Calculated properties

CdSnSb2 (I-42d), (110) surface
functional: r2SCAN+rVV10
surface energy: 0.56 J/m²

HfTa2B6 (P6/mmm, #191), (11-26) slab
functional: r2SCAN
surface energy: 2.21 J/m²

CuAl2-type Ta2Ni, (332) slab, without spin polarization
functional: r2SCAN
surface energy: 2.86 J/m²

Zr5Sn3B (P6_3/mcm, #193), (11-20) slab
functional: r2SCAN+rVV10
surface energy: 1.80 J/m²

lanthanum cobaltite (C2/c, #15), (10-2) slab
functional: r2SCAN
surface energy: 1.24 J/m²

ordered Sr0.75Ca0.25S (Cmmm, #65), (010) slab
functional: r2SCAN+rVV10
surface energy: 0.58 J/m²

GeI2Br2 (C2/c, #15), (111) slab
functional: r2SCAN+rVV10
surface energy: 0.10 J/m²

Pb3CdSe4 (R-3m, #166), (01-18) slab
functional: r2SCAN+rVV10
surface energy: 0.41 J/m²